Simulation summary

We ran r²SCAN + SOC on Heusler Ni$_{2}$ZnGe (r²SCAN geometry) and found that its Sharvin conductance per unit area through the (001) plane is 1.05 ×10¹⁵ S/m², its Sharvin conductance per unit area through the (110) plane is 1.04 ×10¹⁵ S/m² and its Sharvin conductance per unit area through the (111) plane is 1.05 ×10¹⁵ S/m².

When the transition state of the gas-phase ligand exchange Ir(EtCp)(chd) + AlCl3 → Ir(chd)Cl + Al(EtCp)Cl2 (singlet path, step 1 of 2; chd: 1,3-cyclohexadiene) is calculated with ωB97X-D3(BJ), the distance between the Ir and C atoms whose bond is broken in the reaction is 2.16 Å, the Ir-C MBO (bond broken on reaction) is 1.43, the distance between the Al and Cl atoms whose bond is broken in the reaction is 2.16 Å, the Al-Cl MBO (bond broken on reaction) is 0.95, the distance between the Ir and Cl atoms that become bonded in the reaction is 2.87 Å and the MBO(Ir–Cl) for the bond formed during the reaction is 0.19.